When LiNiAsO₄ (Imma, No. 74) is calculated with derived from harmonic phonons (r2SCAN+U, with PBEsol+U's Born charges), the CV/V (r2SCAN+U, harmonic, T = 298 K) is 3.10 MJ/(m³·K).